DFT results

With DFT-PBEsol, we obtain for P substituting for Se (3-fold site) in Co4InSe8 (space group I-4m2) (1 in 16) a density of states within about 0.4 eV of the Fermi level of 0.558 states/eV per atom.

With PET-OMat-S (machine-learned potential), we obtain for a (110)-oriented surface of tetragonal Mo-Ru-Al compound MoRuAl (space group I4mm) (slab thickness = 10.4 Å) a surface energy of 2.44 J/m².

With DFT-r2SCAN, we obtain for orthorhombic Ca4BiTe2Br (space group Cccm) a mean electron effective mass of 0.35 electron masses.

Calculations on a (100)-oriented surface of orthorhombic Ba3In2Ge2 (barium indium germanide) (space group Immm) (slab thickness = 11.2 Å) with PET-OMat-S (machine-learned potential) yield a surface energy of 0.53 J/m².

With HISS, we obtain for a (110)-oriented film of Fe-Pt-Ni compound Fe3PtNi2 (~7 Å thick, indexed on the ordered crystal's axes, outermost Fe replaced by W) a density of states within about 0.2 eV of the Fermi level of 0.332 states/eV per atom, a spin polarisation near the Fermi level of -5.94 % and a largest spin moment on one atom of 3.275 μB.

Calculations on a neutral S vacancy in Cu3TaS3Te (space group R3m) (32-atom cell) with DFT-r2SCAN yield a mean outward shift of the defect site's first shell of neighbours of -0.290 Å and a largest shift of a host atom of 0.751 Å.

With OFR2, we obtain for Cd replacing Si in C40 chromium disilicide (space group P6_222) (substitution level 1/18) (remark: doubtful: it includes the strain energy of another functional's geometry) a substitution energy of 2.94 eV.

With DFT-HSE06, we obtain for a (001)-oriented surface of orthorhombic Ra2AuO3 (radium gold oxide) (space group Immm) (slab thickness = 20.1 Å) a theoretical band gap of 0.00 eV.